According to r2SCAN, NiNbAl2 (P4/mmm) has a phonon-induced electrical resistivity parallel to the basal plane at 300 K of 15.65 uOhm cm, a c-axis ρe-ph at 300 K of 15.97 uOhm cm, an electron-phonon coupling strength λ of 0.284 and a mean free path le of conduction electrons at 300 K of 7.778 nm.
At the r2SCAN level, tetragonal ZnNiPtMg (I4̄m2) shows a phonon-induced electrical resistivity parallel to the basal plane at 300 K of 6.484 uOhm cm, a c-axis ρe-ph at 300 K of 3.291 uOhm cm, an electron-phonon coupling strength λ of 0.168 and a mean free path le of conduction electrons at 300 K of 24.62 nm.
At the PBEsol level, AgSn2 (I4/mcm) (on the lattice of AgIn2) shows a phonon-induced electrical resistivity parallel to the basal plane at 300 K of 15.38 uOhm cm, a c-axis ρe-ph at 300 K of 14.09 uOhm cm, an electron-phonon coupling strength λ of 0.724 and a mean free path le of conduction electrons at 300 K of 7.161 nm.
At the PBEsol level, hexagonal VNbTa₄N₆ (P6̄) (remark: doubtful) shows a phonon-induced electrical resistivity parallel to the basal plane at 300 K of 28.31 uOhm cm, a c-axis ρe-ph at 300 K of 23.83 uOhm cm, an electron-phonon coupling strength λ of 0.111 and a mean free path le of conduction electrons at 300 K of 20.20 nm.
At the r2SCAN level, tetragonal MoW₂Si (P4₂/mmc) shows a phonon-induced electrical resistivity parallel to the basal plane at 300 K of 14.00 uOhm cm, a c-axis ρe-ph at 300 K of 13.30 uOhm cm, an electron-phonon coupling strength λ of 0.450 and a mean free path le of conduction electrons at 300 K of 7.394 nm.
At the r2SCAN level, trigonal AlInLaGe₂ (P3m1) shows a phonon-induced electrical resistivity parallel to the basal plane at 300 K of 28.37 uOhm cm, a c-axis ρe-ph at 300 K of 267.3 uOhm cm, an electron-phonon coupling strength λ of 0.479 and a mean free path le of conduction electrons at 300 K of 5.372 nm.
At the r2SCAN level, Ti3Mo5 (P-4m2) shows a phonon-induced electrical resistivity parallel to the basal plane at 300 K of 21.84 uOhm cm, a c-axis ρe-ph at 300 K of 22.74 uOhm cm, an electron-phonon coupling strength λ of 0.750 and a mean free path le of conduction electrons at 300 K of 3.181 nm.
According to r2SCAN, tetragonal ordered ZrTa₀.₅Nb₀.₅Ge (P4̄m2) has a phonon-induced electrical resistivity parallel to the basal plane at 300 K of 13.92 uOhm cm, a c-axis ρe-ph at 300 K of 39.79 uOhm cm, an electron-phonon coupling strength λ of 0.238 and a mean free path le of conduction electrons at 300 K of 11.57 nm.
According to r2SCAN, rhombohedral LaCaSe₂ (R3̄m) has a phonon-induced electrical resistivity parallel to the basal plane at 300 K of 37.90 uOhm cm, a c-axis ρe-ph at 300 K of 49.69 uOhm cm, an electron-phonon coupling strength λ of 0.412 and a mean free path le of conduction electrons at 300 K of 5.169 nm.
According to r2SCAN, Pt2CuAu (I4/mmm) has a phonon-induced electrical resistivity parallel to the basal plane at 300 K of 10.37 uOhm cm, a c-axis ρe-ph at 300 K of 9.378 uOhm cm, an electron-phonon coupling strength λ of 0.358 and a mean free path le of conduction electrons at 300 K of 11.18 nm.
At the r2SCAN level, tetragonal NbTi₂ZrGe₂ (P4mm) shows a phonon-induced electrical resistivity parallel to the basal plane at 300 K of 28.14 uOhm cm, a c-axis ρe-ph at 300 K of 76.61 uOhm cm, an electron-phonon coupling strength λ of 0.401 and a mean free path le of conduction electrons at 300 K of 3.855 nm.
At the r2SCAN level, GeNb2SiSb2 (P-4m2) shows a phonon-induced electrical resistivity parallel to the basal plane at 300 K of 21.31 uOhm cm, a c-axis ρe-ph at 300 K of 30.84 uOhm cm, an electron-phonon coupling strength λ of 0.104 and a mean free path le of conduction electrons at 300 K of 20.09 nm.
According to r2SCAN, W3Mo5 (P-4m2) has a phonon-induced electrical resistivity parallel to the basal plane at 300 K of 6.798 uOhm cm, a c-axis ρe-ph at 300 K of 6.775 uOhm cm, an electron-phonon coupling strength λ of 0.331 and a mean free path le of conduction electrons at 300 K of 13.36 nm.
At the r2SCAN level, hexagonal NiHfP (P6̄m2) shows a phonon-induced electrical resistivity parallel to the basal plane at 300 K of 43.93 uOhm cm, a c-axis ρe-ph at 300 K of 47.54 uOhm cm, an electron-phonon coupling strength λ of 0.822 and a mean free path le of conduction electrons at 300 K of 3.204 nm.
At the PBEsol level, hexagonal Al₃AuCa₃Ge₂ (P6̄2m) (remark: doubtful) shows a phonon-induced electrical resistivity parallel to the basal plane at 300 K of 40.11 uOhm cm, a c-axis ρe-ph at 300 K of 42.35 uOhm cm, an electron-phonon coupling strength λ of 0.152 and a mean free path le of conduction electrons at 300 K of 16.37 nm.
According to r2SCAN, tetragonal RuTi (P4/mmm) has a phonon-induced electrical resistivity parallel to the basal plane at 300 K of 5.287 uOhm cm, a c-axis ρe-ph at 300 K of 5.290 uOhm cm, an electron-phonon coupling strength λ of 0.130 and a mean free path le of conduction electrons at 300 K of 37.18 nm.